First-principles data

gaseous Mg(SiMe3)Cl⁺, doublet, cation of: chloro(trimethylsilyl)magnesium / ωB97X-D3(BJ) / charge on the Mg atom from Hirshfeld population analysis (HPA) 0.77 e / total Hirshfeld charge on trimethylsilyl (SiMe3) 0.52 e / charge on the Cl atom from Hirshfeld population analysis (HPA) -0.28 e / Hirshfeld ρ_s(Mg) 0.33 / SiMe3 Hirshfeld spin population 0.63 / Hirshfeld ρ_s(Cl) 0.04
gaseous MgCpCl, name: chloro(cyclopentadienyl)magnesium / ωB97X-D3(BJ) / charge on the Mg atom from Hirshfeld population analysis (HPA) 0.59 e / cyclopentadienyl Hirshfeld charge q(Cp) -0.21 e / charge on the Cl atom from Hirshfeld population analysis (HPA) -0.38 e